Within MACE-MPA-0+D3(BJ) (machine-learned potential), a (110)-oriented surface of half-Heusler PdZrGe (F-43m, No. 216) (8.6 Å thick) is found to have an E_surf of 1.97 J/m2.
Within rev-vdW-DF2, the (11-20) surface of BaRh2Zn (R3m) (4.4 Å film) (remark: doubtful: it includes the strain energy of another functional's geometry) is found to have an E_surf of 1.27 J/m2.
Within r2SCAN meta-GGA, a (10-10)-oriented surface of PdSc6Si2 (P-62m, No. 189) (18.9 Å thick) is found to have an E_surf of 1.23 J/m2.
Within BEEF-vdW, a (001)-oriented surface of Sn6Fe4Y (I-42m, No. 121) (14.1 Å thick) (remark: doubtful: it includes the strain energy of another functional's geometry) is found to have an E_surf of 0.77 J/m2.
The (111) surface of L12 TaRh3 (Pm-3m) (13.3 Å film) was studied in r2SCAN+D3(BJ), where its E_surf equals 3.16 J/m2.
Within DFT (PBEsol), a (11-20)-oriented surface of CuNi2Ru (R3m, No. 160) (7.7 Å thick) is found to have an E_surf of 2.56 J/m2.
Within r2SCAN meta-GGA, the (100) surface of TiTaMo3 (Fmm2) (9.5 Å film) is found to have an E_surf of 3.16 J/m2.
Within PET-OMat-S (machine-learned potential), a (110)-oriented surface of CuCoTi2 (Fm-3m, No. 225) (8.4 Å thick) is found to have an E_surf of 1.48 J/m2.